Compound; Symmetry; Case; Theory; Remark; Result
non-crystalline InGaZnO₄; -; "Ga atom (bonded to 4 O; 3.49 Å from the defect) at an O vacancy holding one H (charge +1; as H on metal; the missing O was bonded to 1 Ga and 3 Zn; nearest metals Zn at 1.8 Å, Zn at 1.9 Å, Zn at 2.6 Å, Ga at 3.0 Å and In at 3.4 Å)"; LAK on r²SCAN geometries; "such values missed their lab check; a learned potential made the glass"; nuclear quadrupole coupling constant C_Q of ⁷¹Ga -11.1 MHz
shorted thin-film capacitor of wurtzite-structured Al₀.₆₇Sc₀.₃₃N(0001) with Ti-terminated TiN(111) as top and bottom electrodes; -; 8 cation planes thick, ordered alloy with zigzag chains of the rarer cation, rock-salt TiN strained to fit the film, abrupt single-domain model, with 1/3 N removed for each outermost cation at its top interface; LDA on r²SCAN+rVV10 geometries; "not checked against measurements; the electrode is strained by up to 5.6%; a band edge may be pinned at the Fermi level"; ΦBn(P↑) − ΦBn(P↓), averaged over both interfaces -0.46 eV
a-Al₂O₃ with a surface OH coverage of 7.2 per nm²; -; reaction MoOCl4 → MoOCl3* + Cl*, 1.11 nm² cell; rev-vdW-DF2//r²SCAN+rVV10; "not checked against measurements; one patch of a glass that a learned potential made; the slab has a lower form"; ΔE, separated reactants → adsorbed products -1.05 eV
wurtzite BeO; P6₃mc; F_O center; DFT-r2SCAN; may be far off, from a poor partition; "Q_Bader(F), q = +1 -0.94 e; Q_Bader(F), q = -1 -1.01 e"